DFT results

adsorbate-free Pt(111) surface, ordered monolayer of the phosphonic acid C18H39O3P (R-PO(OH)2 → RPO3* + H2, R = octadecyl), grafting density 3.75 molecules/nm², 1 per simulation cell
functional: optB88-vdW on rev-vdW-DF2 geometries
remark: not checked against measurements; noisy by about 0.05 eV
bare-surface work function Φ0: 6.00 eV

adsorbate-free Ta(110) surface, ordered monolayer of the amine C4H11N (R-NH2 → RNH2*, R = butyl), grafting density 3.72 molecules/nm², 2 per simulation cell
functional: optB88-vdW on rev-vdW-DF2 geometries
remark: not checked against measurements; noisy by about 0.05 eV
bare-surface work function Φ0: 4.99 eV

adsorbate-free Cu(100) surface, ordered monolayer of the alcohol C4H10O (R-OH → RO* + ½ H2, R = butyl), grafting density 3.94 molecules/nm², 1 per simulation cell
functional: optB88-vdW on rev-vdW-DF2 geometries
remark: not checked against measurements; noisy by about 0.05 eV
bare-surface work function Φ0: 4.82 eV

bare RuO2(110) surface, ordered monolayer of the carboxylic acid C9H18O2 (R-COOH → RCOO* + H*, R = octyl, H* on a surface anion), grafting density 5.1 molecules/nm², 2 per simulation cell
functional: optB88-vdW on rev-vdW-DF2 geometries
remark: not checked against measurements; r2SCAN+rVV10's magnetism here may be an artefact; noisy by about 0.05 eV
bare-surface work function Φ0: 5.75 eV

adsorbate-free Ir(111) surface, ordered monolayer of the phosphonic acid C6H7O3P (R-PO(OH)2 → RPO3* + H2, R = phenyl), grafting density 5.24 molecules/nm², 2 per simulation cell
functional: r²SCAN+rVV10 on rev-vdW-DF2 geometries
remark: not checked against measurements
bare-surface work function Φ0: 5.64 eV

adsorbate-free Al(111) surface, ordered monolayer of the sulfonic acid C8H18O3S (R-SO3H → RSO3* + ½ H2, R = octyl), grafting density 3.63 molecules/nm², 1 per simulation cell
functional: BEEF-vdW on rev-vdW-DF2 geometries
remark: not checked against measurements
bare-surface work function Φ0: 4.28 eV

bare θ-TaN(0001), Ta termination, ordered monolayer of the phosphonic acid C12H27O3P (R-PO(OH)2 → RPO3H* + ½ H2, R = dodecyl), grafting density 3.36 molecules/nm², 1 per simulation cell
functional: BEEF-vdW on rev-vdW-DF2 geometries
remark: not checked against measurements
bare-surface work function Φ0: 5.25 eV

adsorbate-free Au(111) surface, ordered monolayer of the alkyne C14H26 (R-C≡CH → RCC* + ½ H2, R = dodecyl), grafting density 3.92 molecules/nm², 2 per simulation cell
functional: optB88-vdW on rev-vdW-DF2 geometries
remark: not checked against measurements; noisy by about 0.05 eV; without the herringbone reconstruction
bare-surface work function Φ0: 5.51 eV

adsorbate-free Ag(111) surface, ordered monolayer of the sulfonic acid C8H18O3S (R-SO3H → RSO3* + ½ H2, R = octyl), grafting density 3.97 molecules/nm², 2 per simulation cell
functional: optB88-vdW on rev-vdW-DF2 geometries
remark: not checked against measurements; noisy by about 0.05 eV
bare-surface work function Φ0: 4.81 eV

uncovered β-Mo2N (001) surface, ordered monolayer of the thiol C4H10S (R-SH → RS* + ½ H2, R = butyl), grafting density 5.54 molecules/nm², 1 per simulation cell
functional: BEEF-vdW on rev-vdW-DF2 geometries
remark: not checked against measurements; r2SCAN+rVV10's magnetism here may be an artefact
bare-surface work function Φ0: 4.06 eV

adsorbate-free Re(0001) surface, ordered monolayer of the thiol C4H10S (R-SH → RS* + ½ H2, R = butyl), grafting density 4.36 molecules/nm², 2 per simulation cell
functional: optB88-vdW on rev-vdW-DF2 geometries
remark: not checked against measurements; noisy by about 0.05 eV
bare-surface work function Φ0: 5.26 eV

bare RuAl(110) surface, ordered monolayer of the thiol C6H6S (R-SH → RS* + ½ H2, R = phenyl), grafting density 3.19 molecules/nm², 2 per simulation cell
functional: BEEF-vdW on rev-vdW-DF2 geometries
remark: not checked against measurements; r2SCAN+rVV10's magnetism here may be an artefact
bare-surface work function Φ0: 4.91 eV

bare tetragonal W2N(001), of the β-Mo2N type, ordered monolayer of the carboxylic acid C5H10O2 (R-COOH → RCOO* + ½ H2, R = butyl), 3.64 molecules per nm², 2 per cell
functional: optB88-vdW on rev-vdW-DF2 geometries
remark: not checked against measurements; noisy by about 0.05 eV
bare-surface work function Φ0: 4.23 eV

adsorbate-free Co(0001) surface, ordered monolayer of the phosphonic acid C12H24F3O3P (R-PO(OH)2 → RPO3H* + ½ H2, R = 12,12,12-trifluorododecyl), grafting density 4.76 molecules/nm², 1 per simulation cell
functional: optB88-vdW on rev-vdW-DF2 geometries
remark: not checked against measurements; noisy by about 0.05 eV
bare-surface work function Φ0: 5.24 eV

adsorbate-free Ti(0001) surface, ordered monolayer of the thiol C18H38S (R-SH → RS* + ½ H2, R = octadecyl), grafting density 5.39 molecules/nm², 2 per simulation cell
functional: BEEF-vdW on rev-vdW-DF2 geometries
remark: not checked against measurements; r2SCAN+rVV10's magnetism here may be an artefact
bare-surface work function Φ0: 4.53 eV

bare ZrN(100), ordered monolayer of the amine C8H19N (R-NH2 → RNH2*, R = octyl), 3.18 molecules per nm², 1 per cell
functional: optB88-vdW on rev-vdW-DF2 geometries
remark: not checked against measurements; noisy by about 0.05 eV
bare-surface work function Φ0: 2.70 eV